Simulation summary

* Ga3Pd2 (P-3m1): HSE06 electronic density of states near the Fermi level (within about 0.2 eV) 0.238 states/eV per atom
* CdCu3Y2 (P4mm): HSE06 electronic density of states near the Fermi level (within about 0.2 eV) 0.243 states/eV per atom
* N3Sc2Zr (Immm), -1.5% strain along [010], no Poisson relaxation: LDA electronic density of states near the Fermi level (within about 0.2 eV) 0.178 states/eV per atom, energy difference ΔE with respect to the unstrained lattice 4.293 meV per atom, longitudinal stress in uniaxial tension (+) or compression (−) -8.594 GPa
* Hf3PtRu2 (P4/mmm): r2SCAN electronic density of states near the Fermi level (within about 0.2 eV) 0.537 states/eV per atom
* HfInTiZn (P4mm): PBEsol electronic density of states near the Fermi level (within about 0.2 eV) 0.962 states/eV per atom, ⟨vF⟩ 2.622 10⁵ m/s
* Cu2HfP2 (P-3m1), P = 8 GPa: HSE06 electronic density of states near the Fermi level (within about 0.2 eV) 0.078 states/eV per atom
* Hf2AlC (R3m), on the lattice of Hf2GaC: HSE03 electronic density of states near the Fermi level (within about 0.2 eV) 0.211 states/eV per atom, ⟨vF⟩ 6.777 10⁵ m/s
* BaLa2O2 (I4/mmm), same cell size and shape as BaY2O2: r2SCAN electronic density of states near the Fermi level (within about 0.2 eV) 1.011 states/eV per atom, ħω_p (directional average) 1.652 eV, basal-plane Drude plasma energy ħω_p 1.693 eV, ωp ∥ c 1.565 eV, (ρλ)_avg over directions 39.17 10⁻¹⁶ Ω m², basal-plane resistivity scaling figure of merit (ρ0λ) 37.37 10⁻¹⁶ Ω m²
* CaPt5 (P6/mmm), on the lattice of CePt5: HSE06 electronic density of states near the Fermi level (within about 0.2 eV) 0.435 states/eV per atom
* AsBNb2 (P6_3/mmc): HISS electronic density of states near the Fermi level (within about 0.2 eV) 0.228 states/eV per atom, VRH shear modulus G 147.5 GPa, E_VRH 361.8 GPa, second-order elastic constant C11 355.0 GPa, second-order elastic constant C12 130.9 GPa, second-order elastic constant C13 151.7 GPa
* MoNi2Ru (I-4m2): r2SCAN electronic density of states near the Fermi level (within about 0.2 eV) 0.907 states/eV per atom, ⟨vF⟩ 2.849 10⁵ m/s, ħω_p (directional average) 4.441 eV, basal-plane Drude plasma energy ħω_p 4.368 eV, ωp ∥ c 4.582 eV, (ρλ)_avg over directions 9.543 10⁻¹⁶ Ω m²
* Au4PdY (F-43m): r2SCAN+SOC electronic density of states near the Fermi level (within about 0.2 eV) 0.526 states/eV per atom
* MoTi (Cmme): PBEsol electronic density of states near the Fermi level (within about 0.2 eV) 1.359 states/eV per atom, ⟨vF⟩ 3.019 10⁵ m/s
* L12 MnZn3 (Pm-3m): HSE06 (remark: not the ground state) electronic density of states near the Fermi level (within about 0.2 eV) 0.371 states/eV per atom, spin polarisation of the electronic states near the Fermi level -44.83 %, largest atomic spin magnetic moment 4.185 μB; vs observed: MnZn3 (α): ordered moment = 2.5 μB (for Mn, neutron diffraction)
* AgAl5Ti4 (P4/mmm): HSE06 electronic density of states near the Fermi level (within about 0.2 eV) 0.473 states/eV per atom
* C4NbTi3 (Pmmm): vdW-DF2 electronic density of states near the Fermi level (within about 0.2 eV) 0.276 states/eV per atom
* HfOsP (P-62m): r2SCAN electronic density of states near the Fermi level (within about 0.2 eV) 0.540 states/eV per atom
* GaHfNi4 (Cmmm): r2SCAN+SOC electronic density of states near the Fermi level (within about 0.2 eV) 0.625 states/eV per atom
* Zr2Ru3PdSi3 (Amm2): r2SCAN electronic density of states near the Fermi level (within about 0.2 eV) 0.633 states/eV per atom
* AgPtW6 (Pm-3): WC electronic density of states near the Fermi level (within about 0.2 eV) 0.921 states/eV per atom
* AsCa2Pd3 (R-3m): WC electronic density of states near the Fermi level (within about 0.2 eV) 0.434 states/eV per atom
* PdPt2Bi2 (R-3m), -1% biaxial strain in the (0001) plane: PBEsol electronic density of states near the Fermi level (within about 0.2 eV) 0.416 states/eV per atom, energy difference ΔE with respect to the unstrained lattice 2.175 meV per atom, mean in-plane normal stress in the tension-positive convention -1.663 GPa
* AuPd (I4_1/amd), same cell size and shape as AuCu: r2SCAN electronic density of states near the Fermi level (within about 0.2 eV) 0.493 states/eV per atom, ⟨vF⟩ 4.996 10⁵ m/s
* As2Ga4InSb3 (R3m), uniaxial strain ∥ [0001]: +1.5%: r2SCAN electronic density of states near the Fermi level (within about 0.2 eV) 0.023 states/eV per atom, energy difference ΔE with respect to the unstrained lattice 2.040 meV per atom, longitudinal stress in uniaxial tension (+) or compression (−) 1.581 GPa